Simulation summary

According to r²SCAN, MgRu (P4/mmm, #123) (NM calculation) has a D$_{calc}$ of 6.82 g/cm^3, a cohesive energy of the solid of 3.75 eV atom⁻¹ and a density of states at the Fermi energy of 1.408 per eV per atom.

According to r²SCAN, Heusler InPt$_{2}$Sc has a D$_{calc}$ of 13.01 g/cm^3, a cohesive energy of the solid of 5.46 eV atom⁻¹ and a density of states at the Fermi energy of 0.429 per eV per atom.

At the r²SCAN+rVV10 level, TiSiOF6 (P21) shows a D$_{calc}$ of 2.92 g/cm^3, an energy above the convex hull of competing phases of 21 meV per atom and a cohesive energy of the solid of 5.46 eV atom⁻¹.

According to r²SCAN, ordered W$_{0.25}$Mo$_{0.75}$N$_{2}$ (P-6m2, #187) has a D$_{calc}$ of 8.54 g/cm^3, an energy above the convex hull of competing phases of 49 meV per atom and a cohesive energy of the solid of 5.66 eV atom⁻¹.

According to r²SCAN+U, Fe$_{2}$Li$_{3}$O$_{5}$ (Cc, #9) has a D$_{calc}$ of 4.07 g/cm^3 and an energy above the convex hull of competing phases of 16 meV per atom.

At the r²SCAN level, Li$_{3}$NbO$_{3}$ (Pmn2$_{1}$, #31) (NM calculation) shows a D$_{calc}$ of 4.14 g/cm^3 and a cohesive energy of the solid of 5.09 eV atom⁻¹.

According to r²SCAN, Ca5CdNiSe7 (R3m) has a D$_{calc}$ of 4.54 g/cm^3, an energy above the convex hull of competing phases of 76 meV per atom and a cohesive energy of the solid of 4.16 eV atom⁻¹.

According to r²SCAN+rVV10, CoLa$_{2}$S$_{5}$Ti (Pmc2$_{1}$, #26) has a D$_{calc}$ of 5.06 g/cm^3, an energy above the convex hull of competing phases of 75 meV per atom and a cohesive energy of the solid of 5.62 eV atom⁻¹.

At the r²SCAN level, MoN$_{4}$SiZn$_{2}$ (Pm, #6) shows a D$_{calc}$ of 6.15 g/cm^3, an energy above the convex hull of competing phases of 145 meV per atom, a cohesive energy of the solid of 4.61 eV atom⁻¹ and a density of states at the Fermi energy of 0.05 per eV per atom.

According to r²SCAN+rVV10, Mg3AsP (P3m1) has a D$_{calc}$ of 2.95 g/cm^3 and a cohesive energy of the solid of 3.18 eV atom⁻¹.

At the r²SCAN+U level, CoSc2ZrO6 (Pcca) shows a D$_{calc}$ of 4.68 g/cm^3 and an energy above the convex hull of competing phases of 20 meV per atom.

At the r²SCAN level, CNiV (Cmcm, #63) shows a D$_{calc}$ of 7.42 g/cm^3, an energy above the convex hull of competing phases of 390 meV per atom, a cohesive energy of the solid of 5.66 eV atom⁻¹ and a density of states at the Fermi energy of 0.68 per eV per atom.

According to r²SCAN+rVV10, Sn$_{5}$Te$_{4}$ (P-31m, #162) has a D$_{calc}$ of 6.61 g/cm^3, an energy above the convex hull of competing phases of 41 meV per atom, a cohesive energy of the solid of 3.25 eV atom⁻¹ and a density of states at the Fermi energy of 0.44 per eV per atom.

According to r²SCAN, Sc2Ir (I4/mcm) has a D$_{calc}$ of 7.78 g/cm^3, an energy above the convex hull of competing phases of 27 meV per atom, a cohesive energy of the solid of 5.87 eV atom⁻¹ and a density of states at the Fermi energy of 1.11 per eV per atom.

According to r²SCAN, AgInS$_{2}$ (P3m1, #156) has a D$_{calc}$ of 5.49 g/cm^3, an energy above the convex hull of competing phases of 31 meV per atom and a cohesive energy of the solid of 3.33 eV atom⁻¹. Experiment gives AgInS2 (chalcopyrite, I-42d) a density of 5 g/cm³ (low-temperature form).

At the r²SCAN+rVV10 level, Au2WSiTe5 (P-1) shows a D$_{calc}$ of 8.37 g/cm^3, an energy above the convex hull of competing phases of 82 meV per atom, a cohesive energy of the solid of 3.75 eV atom⁻¹ and a density of states at the Fermi energy of 0.19 per eV per atom.

At the r²SCAN level, GaNi$_{2}$Ta$_{3}$ (C2/m, #12) shows a D$_{calc}$ of 13.91 g/cm^3, an energy above the convex hull of competing phases of 1 meV per atom, a cohesive energy of the solid of 6.33 eV atom⁻¹ and a density of states at the Fermi energy of 0.68 per eV per atom.

At the r²SCAN level, NSc$_{7}$ (P2$_{1}$, #4) shows a D$_{calc}$ of 3.15 g/cm^3, an energy above the convex hull of competing phases of 52 meV per atom, a cohesive energy of the solid of 4.62 eV atom⁻¹ and a density of states at the Fermi energy of 0.58 per eV per atom.

According to r²SCAN, Ga$_{5}$Si (Cmce, #64) has a D$_{calc}$ of 5.41 g/cm^3, an energy above the convex hull of competing phases of 50 meV per atom, a cohesive energy of the solid of 3.09 eV atom⁻¹ and a density of states at the Fermi energy of 0.15 per eV per atom.

According to r²SCAN, ordered Ba$_{0.5}$Ca$_{0.5}$Ga$_{2}$O$_{4}$ (Imm2, #44) has a D$_{calc}$ of 4.96 g/cm^3, an energy above the convex hull of competing phases of -8 meV per atom and a cohesive energy of the solid of 5.16 eV atom⁻¹.

According to r²SCAN, AsMnNdO (P4/nmm, #129) has a D$_{calc}$ of 6.50 g/cm^3.

At the r²SCAN level, Cu$_{2}$O$_{4}$Zr (R-3m, #166) shows a D$_{calc}$ of 5.33 g/cm^3, an energy above the convex hull of competing phases of 318 meV per atom, a cohesive energy of the solid of 5.27 eV atom⁻¹ and a density of states at the Fermi energy of 0.41 per eV per atom.

At the r²SCAN level, BGe$_{2}$Na$_{2}$Ru$_{2}$ (I4/mmm, #139) shows a D$_{calc}$ of 5.39 g/cm^3, an energy above the convex hull of competing phases of 47 meV per atom, a cohesive energy of the solid of 4.29 eV atom⁻¹ and a density of states at the Fermi energy of 0.32 per eV per atom.

According to r²SCAN+rVV10, O$_{4}$RuY (P2/c, #13) has a D$_{calc}$ of 5.91 g/cm^3 and a cohesive energy of the solid of 6.07 eV atom⁻¹.

According to r²SCAN, GeIn (P2$_{1}$/m, #11) has a D$_{calc}$ of 6.17 g/cm^3 and a density of states at the Fermi energy of 0.24 per eV per atom.

According to r²SCAN, Ba$_{3}$O$_{5}$Sn (Immm, #71) (NM calculation) has a D$_{calc}$ of 6.38 g/cm^3 and a cohesive energy of the solid of 5.22 eV atom⁻¹.

According to r²SCAN, BRhSc (P2/m, #10) has a D$_{calc}$ of 6.81 g/cm^3, an energy above the convex hull of competing phases of 89 meV per atom, a cohesive energy of the solid of 6.07 eV atom⁻¹ and a density of states at the Fermi energy of 0.29 per eV per atom.

According to r²SCAN, Mo$_{9}$Si (P2/m, #10) (NM calculation) has a D$_{calc}$ of 9.69 g/cm^3, a cohesive energy of the solid of 5.60 eV atom⁻¹ and a density of states at the Fermi energy of 0.454 per eV per atom.

According to r²SCAN, AgFe$_{3}$S$_{5}$ (P2$_{1}$, #4) has a D$_{calc}$ of 3.78 g/cm^3, an energy above the convex hull of competing phases of 55 meV per atom and a cohesive energy of the solid of 3.97 eV atom⁻¹.

At the r²SCAN level, BO$_{4}$Tc (I4$_{1}$/amd, #141) shows a D$_{calc}$ of 5.48 g/cm^3, an energy above the convex hull of competing phases of 258 meV per atom and a cohesive energy of the solid of 5.68 eV atom⁻¹.

According to HSE06+D3, Cu$_{2}$OsTeTi$_{8}$ (P3m1, #156) has a D$_{calc}$ of 7.71 g/cm^3 and an energy above the convex hull of competing phases of 132 meV per atom.

At the r²SCAN+U level, O$_{6}$TiY$_{3}$ (Ia-3, #206) shows a D$_{calc}$ of 4.90 g/cm^3 and an energy above the convex hull of competing phases of 53 meV per atom.